{"compound": "perovskite SrTiO3 with 1 Sr for Ti and 1 O vacancy in 8 formula units", "system": "lowest arrangement found, stress-free, space group P1, pseudocubic axes a ≤ b ≤ c", "method": "DFT-LDA", "remark": "the same calculation in r2SCAN+rVV10 missed its lab check; the cell is polar, so this may be a frozen ferroelectric's response; omits the quantum motion that keeps real SrTiO3 non-polar", "soft-mode share of the ionic permittivity along a": 0.12}
{"compound": "perovskite BaTiO₃ with 3 Ti replaced by Sn in a supercell of 8 formula units", "system": "Cm (No. 8), single SQS cell at zero stress, a ≤ b ≤ c in the pseudocubic setting", "method": "r²SCAN+rVV10", "remark": "this method missed its lab check", "soft-mode share of the ionic permittivity along a": 0.25}
{"compound": "perovskite SrTiO3", "system": "(001) film at 0% biaxial strain, space group Cc, pseudocubic axes a ≤ b", "method": "DFT (PBEsol)", "remark": "the same calculation in r2SCAN+rVV10 missed its lab check; functionals disagree on how polar it is; the cell is polar, so this may be a frozen ferroelectric's response; its symmetry isn't settled; r2SCAN+rVV10 missed a lab check of how strain shifts anatase's soft mode; omits the quantum motion that keeps real SrTiO3 non-polar", "soft-mode share of the ionic permittivity along a": 0.25, "soft-mode share of the ionic permittivity along b": 0.25}
{"compound": "superlattice of alternating (111) layers of rock-salt MgO and BeO", "system": "5/1 cation-plane sequence, zero-stress C2/m structure, pseudocubic axis convention a ≤ b ≤ c", "method": "r²SCAN+rVV10", "remark": "this method missed its lab check", "soft-mode share of the ionic permittivity along a": 0.15, "soft-mode share of the ionic permittivity along b": 0.17}